Computed values

Within r²SCAN+rVV10, As7HfIn24Se24 [P1, #1] is found to have a heat of formation of -0.53 eV per atom.
Within r2SCAN, Rh2HfSi [Fm-3m] is found to have a heat of formation of -0.84 eV per atom.